DFT results

DFT-r2SCAN run on orthorhombic Ga2GeO5 (Pnnm, no. 58) finished: self-trapped hole level depth = 2.16 eV, self-trapped hole (STH) binding energy = 0.929 eV
DFT-HSE06 run on SmLuO3 (Pnma) (remark: 4f levels left out) finished: calculated minimum direct energy gap = 6.15 eV